Simulation summary

| Formula | System | Theory | Remark | Result |
|---|---|---|---|---|
| amorphous Si3N4 with 4.3 NH2 and 4.3 NH per nm² | (cyclopentadienyl)tris(dimethylamido)hafnium adsorbed on a full inhibitor layer of pivalic acid (bound by tBuCOOH + NH2* → C5H9O2* + NH3; 3.4 per nm²), 1.16 nm² cell | transition-state theory on ωB97M-V//r2SCAN+rVV10 | not checked against measurements; one patch of a glass that a learned potential made; the slab has a lower form; with estimated vibrations | activation energy of non-dissociative desorption at 250 °C (Arrhenius) 0.76 eV; log10(k_des/s⁻¹) for molecular desorption at 150 °C 10.0; log10(k_des/s⁻¹) for molecular desorption at 250 °C 11.8; log10(k_des/s⁻¹) for molecular desorption at 350 °C 12.9 |
| a-HfO2 (6.7 OH/nm²) | bis(cyclopentadienyl)dimethylhafnium adsorbed on a full inhibitor layer of acetylacetone (enol) (bound by Hacac + OH* → C5H7O2* + H2O; 3.3 per nm²), less one molecule per cell,, cell footprint 1.19 nm² | transition-state theory on r2SCAN+rVV10 | not checked against measurements; one patch of a glass that a learned potential made; with estimated vibrations | activation energy of non-dissociative desorption at 250 °C (Arrhenius) 0.51 eV; log10 of the pre-exponential factor for molecular desorption in s⁻¹ at 250 °C 17.8; log10(k_des/s⁻¹) for molecular desorption at 150 °C 11.7; log10(k_des/s⁻¹) for molecular desorption at 250 °C 12.9 |
| clean TiN (100) facet | TiCl4 adsorbed on a full inhibitor layer of butanethiol (bound by BuSH → C4H9S* + ½ H2; 5.6 per nm²), less one molecule per cell,, cell footprint 1.78 nm² | transition-state theory on optB88-vdW//r2SCAN+rVV10 | not checked against measurements; its electronic state is in doubt; the reference layer relaxed to a lower form; with estimated vibrations | activation energy of non-dissociative desorption at 250 °C (Arrhenius) 0.47 eV; log10(k_des/s⁻¹) for molecular desorption at 150 °C 10.6; log10(k_des/s⁻¹) for molecular desorption at 250 °C 11.7; log10(k_des/s⁻¹) for molecular desorption at 350 °C 12.4 |
| bare (0001) face of ruthenium | MoO2Br2 adsorbed, cell footprint 1.01 nm² | transition-state theory on rev-vdW-DF2//r2SCAN+rVV10 | this method missed its lab check on desorption; the adsorbed molecule has a nearly broken bond | activation energy of non-dissociative desorption at 250 °C (Arrhenius) 3.57 eV; log10(k_des/s⁻¹) for molecular desorption at 150 °C -24.5; log10(k_des/s⁻¹) for molecular desorption at 250 °C -16.4; log10(k_des/s⁻¹) for molecular desorption at 350 °C -10.9; log10(k_des/s⁻¹) for molecular desorption at 450 °C -6.9 |
| bare (111) face of copper | MoOF4 adsorbed, cell footprint 0.88 nm² | transition-state theory on r2SCAN+rVV10 | - | activation energy of non-dissociative desorption at 250 °C (Arrhenius) 1.20 eV; log10 of the pre-exponential factor for molecular desorption in s⁻¹ at 250 °C 16.2; log10(k_des/s⁻¹) for molecular desorption at 150 °C 1.9; log10(k_des/s⁻¹) for molecular desorption at 250 °C 4.7; log10(k_des/s⁻¹) for molecular desorption at 350 °C 6.5; log10(k_des/s⁻¹) for molecular desorption at 450 °C 7.8 |
| bare (110) face of molybdenum | H2 adsorbed on a full inhibitor layer of (dimethylamino)trimethylsilane (bound by SiMe3(NMe2) → SiC5H14N* + ½ H2; 2.0 per nm²), cell footprint 1.54 nm² | transition-state theory on r2SCAN+rVV10 | this method missed its lab check on layers' densities and losses | activation energy of non-dissociative desorption at 250 °C (Arrhenius) 0.20 eV; log10 of the pre-exponential factor for molecular desorption in s⁻¹ at 250 °C 14.8; log10(k_des/s⁻¹) for molecular desorption at 150 °C 12.4; log10(k_des/s⁻¹) for molecular desorption at 250 °C 12.9 |
| α-cristobalite SiO2(101) with a surface NH2 density of 4.9 nm⁻² | MoCl5 adsorbed, cell footprint 1.63 nm² | transition-state theory on rev-vdW-DF2//r2SCAN+rVV10 | not checked against measurements; the slab has a lower form; the surface is metastable, as it has a lower form | activation energy of non-dissociative desorption at 250 °C (Arrhenius) 1.31 eV; log10(k_des/s⁻¹) for molecular desorption at 150 °C 2.6; log10(k_des/s⁻¹) for molecular desorption at 250 °C 5.6; log10(k_des/s⁻¹) for molecular desorption at 350 °C 7.6; log10(k_des/s⁻¹) for molecular desorption at 450 °C 9.0 |
| bare (0001) face of cobalt | HfCl4 adsorbed on a full inhibitor layer of (dimethylamino)trimethylsilane (bound by SiMe3(NMe2) → SiC5H14N* + ½ H2; 2.0 per nm²), cell footprint 1.47 nm² | transition-state theory on r2SCAN+rVV10 | not checked against measurements; it binds more strongly between the inhibitors; with estimated vibrations | activation energy of non-dissociative desorption at 250 °C (Arrhenius) 0.52 eV; log10 of the pre-exponential factor for molecular desorption in s⁻¹ at 250 °C 16.5; log10(k_des/s⁻¹) for molecular desorption at 150 °C 10.3; log10(k_des/s⁻¹) for molecular desorption at 250 °C 11.5; log10(k_des/s⁻¹) for molecular desorption at 350 °C 12.3 |
| bare (111) face of platinum | tetrakis(dimethylamido)hafnium adsorbed on a full inhibitor layer of 3-hexyne (bound by hexyne → C6H9* + ½ H2; 3.0 per nm²), less one molecule per cell,, cell footprint 1.67 nm² | transition-state theory on r2SCAN+rVV10 | not checked against measurements; with estimated vibrations | activation energy of non-dissociative desorption at 250 °C (Arrhenius) 1.03 eV; log10 of the pre-exponential factor for molecular desorption in s⁻¹ at 250 °C 19.1; log10(k_des/s⁻¹) for molecular desorption at 150 °C 6.8; log10(k_des/s⁻¹) for molecular desorption at 250 °C 9.2; log10(k_des/s⁻¹) for molecular desorption at 350 °C 10.7 |
| amorphous TiO2 with 4.1 OH per nm² | tricarbonyl(trimethylenemethane)ruthenium adsorbed on a full inhibitor layer of butylphosphonic acid (bound by BuPO3H2 + OH* → PC4H10O3* + H2O; 3.4 per nm²), 1.46 nm² cell | transition-state theory on r2SCAN+rVV10 | not checked against measurements; one patch of a glass that a learned potential made; with estimated vibrations | activation energy of non-dissociative desorption at 250 °C (Arrhenius) 0.62 eV; log10 of the pre-exponential factor for molecular desorption in s⁻¹ at 250 °C 17.6; log10(k_des/s⁻¹) for molecular desorption at 150 °C 10.2; log10(k_des/s⁻¹) for molecular desorption at 250 °C 11.6; log10(k_des/s⁻¹) for molecular desorption at 350 °C 12.6 |
| amorphous MoO3 with 4.1 OH per nm² (a model of molybdenum's native oxide) | HfCl4 adsorbed on a full inhibitor layer of butylphosphonic acid (bound by BuPO3H2 + OH* → PC4H10O3* + H2O; 3.4 per nm²), 1.46 nm² cell | transition-state theory on HSE06-D3(BJ)//r2SCAN+rVV10 | not checked against measurements; a structure isn't fully relaxed; one patch of a glass that a learned potential made; with estimated vibrations | activation energy of non-dissociative desorption at 250 °C (Arrhenius) 1.29 eV; log10(k_des/s⁻¹) for molecular desorption at 150 °C 2.4; log10(k_des/s⁻¹) for molecular desorption at 250 °C 5.3; log10(k_des/s⁻¹) for molecular desorption at 350 °C 7.3 |
| bare (110) face of tungsten | tricarbonyl(cycloheptatriene)molybdenum adsorbed on a full inhibitor layer of 3-hexyne (bound by hexyne → C6H9* + ½ H2; 3.4 per nm²), less one molecule per cell,, cell footprint 1.48 nm² | transition-state theory on r2SCAN+rVV10 | not checked against measurements; it binds more strongly between the inhibitors; with estimated vibrations | activation energy of non-dissociative desorption at 250 °C (Arrhenius) 0.99 eV; log10 of the pre-exponential factor for molecular desorption in s⁻¹ at 250 °C 22.1; log10(k_des/s⁻¹) for molecular desorption at 150 °C 10.3; log10(k_des/s⁻¹) for molecular desorption at 250 °C 12.6 |
| amorphous Al2O3 with 7.2 OH per nm² | tricarbonyl(trimethylenemethane)ruthenium adsorbed, 1.11 nm² cell | transition-state theory on ωB97M-V//r2SCAN+rVV10 | not checked against measurements; one patch of a glass that a learned potential made; the slab has a lower form | activation energy of non-dissociative desorption at 250 °C (Arrhenius) 0.69 eV; log10(k_des/s⁻¹) for molecular desorption at 150 °C 9.1; log10(k_des/s⁻¹) for molecular desorption at 250 °C 10.7; log10(k_des/s⁻¹) for molecular desorption at 350 °C 11.8; log10(k_des/s⁻¹) for molecular desorption at 450 °C 12.5 |
| hydroxylated monoclinic ZrO2(-111) with 4.5 bridging OH nm⁻² | MoO2Cl2 adsorbed on a full inhibitor layer of ethanol (bound by EtOH + OH* → C2H5O* + H2O; 4.5 per nm²), less one molecule per cell,, cell footprint 1.33 nm² | transition-state theory on r2SCAN+rVV10 | not checked against measurements; with estimated vibrations | activation energy of non-dissociative desorption at 400 °C (Arrhenius) 2.14 eV; log10 of the pre-exponential factor for molecular desorption in s⁻¹ at 400 °C 18.7; log10(k_des/s⁻¹) for molecular desorption at 250 °C -2.0; log10(k_des/s⁻¹) for molecular desorption at 400 °C 2.6; log10(k_des/s⁻¹) for molecular desorption at 550 °C 5.5 |
| clean Si(100)-p(2×2) with buckled dimers | B2H6 adsorbed, cell footprint 1.18 nm² | transition-state theory on rev-vdW-DF2//r2SCAN+rVV10 | this method missed its lab check on desorption | activation energy of non-dissociative desorption at 250 °C (Arrhenius) 0.32 eV; log10(k_des/s⁻¹) for molecular desorption at 150 °C 11.6; log10(k_des/s⁻¹) for molecular desorption at 250 °C 12.4; log10(k_des/s⁻¹) for molecular desorption at 350 °C 12.9 |
| AlN(0001) with θ(NH2) = 0.75 and θ(NH3) = 0.25 per top-layer Al atom | bis(cyclopentadienyl)dihydridomolybdenum adsorbed, cell footprint 1.00 nm² | transition-state theory on rev-vdW-DF2//r2SCAN+rVV10 | not checked against measurements; the polar slab has an unscreened field | activation energy of non-dissociative desorption at 250 °C (Arrhenius) 0.49 eV; log10(k_des/s⁻¹) for molecular desorption at 150 °C 11.1; log10(k_des/s⁻¹) for molecular desorption at 250 °C 12.2; log10(k_des/s⁻¹) for molecular desorption at 350 °C 12.9 |
| clean NiAl (110) facet | HfCl4 adsorbed on a full inhibitor layer of aniline (bound by aniline → C6H6N* + ½ H2; 4.3 per nm²), less one molecule per cell,, cell footprint 0.92 nm² | transition-state theory on rev-vdW-DF2//r2SCAN+rVV10 | not checked against measurements; with estimated vibrations | activation energy of non-dissociative desorption at 250 °C (Arrhenius) 0.42 eV; log10(k_des/s⁻¹) for molecular desorption at 150 °C 11.3; log10(k_des/s⁻¹) for molecular desorption at 250 °C 12.3; log10(k_des/s⁻¹) for molecular desorption at 350 °C 12.9 |
| Si0.5Ge0.5(100), with OH on each dimer's Si and H on its Ge, on alternate sides of the row | (dimethylamino)trimethylsilane adsorbed, cell footprint 1.22 nm² | transition-state theory on rev-vdW-DF2//r2SCAN+rVV10 | not checked against measurements; one random arrangement of the alloy | activation energy of non-dissociative desorption at 250 °C (Arrhenius) 0.74 eV; log10(k_des/s⁻¹) for molecular desorption at 150 °C 9.2; log10(k_des/s⁻¹) for molecular desorption at 250 °C 10.9; log10(k_des/s⁻¹) for molecular desorption at 350 °C 12.0; log10(k_des/s⁻¹) for molecular desorption at 450 °C 12.8 |